Simulation summary

crystal; symmetry; case; functional; local magnetic moment on Si [Bohr magnetons]; Ω_rel [Å³]; shortest Si-Ta interatomic distance [Å]
AlCTa₂; P6₃/mmc; Si_C; r²SCAN; 0; 13.6; 2.34